formula; space group; system; method; remark; result; measured
rock-salt TiN; Fm-3m; (110) surface, 9.0 Å film; PBE; -; DOS near E_F (about ±0.2 eV) 0.397 states/eV per atom; -
Al1 As3 Ga1 In1; Cm; (010) surface plane, film thickness 4.2 Å; HSE06@PBE; -; computed band gap E_g 2.46 eV; -
InAlTe2; P-6m2; -; r2SCAN+D3(BJ); -; formation energy per atom -0.42 eV per atom; -
In4 Li5; P-3m1; (11-20) surface plane, film thickness 4.7 Å; PBEsol; -; DOS near E_F (about ±0.2 eV) 0.298 states/eV per atom; -
4H-ZnS; -; neutral S vacancy (V(S)) (site 1 of 2), 32-atom host supercell; PBEsol; -; "computed maximum bandgap in the neighbourhood of the Fermi energy 1.652 eV; computed HOMO-LUMO gap 1.652 eV"; undoped ZnS (4H, P63mc): band gap 3.85 eV
Al5 Ga1 N6; P31m; (10-10) surface plane, film thickness 14.1 Å; SevenNet-l3i5+D3(BJ) (machine-learned potential); -; γ_surf 2.70 J/m2; -
C2 Na2 Pt1; P-3m1; neutral Na vacancy (V(Na)), 30-atom host supercell; PBE; -; "total magnetization of the cell 0.987 μ_B; largest atomic spin magnetic moment 0.106 μ_B"; -
Al1 Cr2; -; (110) thin film, roughly 8 Å in thickness, outermost Al sites occupied by Tl; LDA; -; work function φ 4.86 eV; -
C1 Hf1; -; (001) thin film, roughly 12 Å in thickness, outermost Hf sites occupied by W; PBEsol; -; work function φ 4.09 eV; -
Pt4 S3 Se3 Te2; -; ultrathin sheet; PBE; doubtful: it includes the strain energy of another functional's geometry; E_mix (reference: Pt2Se3Te and Pt2S3Te sheets of the same type) 1.188 meV atom⁻¹; -
O5 Ta2; Pmmn; (010) surface plane, film thickness 19.7 Å; PBEsol; -; valence band maximum below the vacuum level 5.67 eV; -
Ni3 Te2; P2_1/m; (010) surface plane, film thickness 11.5 Å; WC; -; work function φ 4.54 eV; -